{"formula": "Al₅C₃N", "sg": "P6₃mc, #186", "xc": "r2SCAN", "maximum Pockels coefficient r_max [pm/V]": 0.93, "largest EO figure of merit n³r [pm/V]": 16.9, "max. EO figure of merit n³r/εr (εr parallel to the field) [pm/V]": 1.18}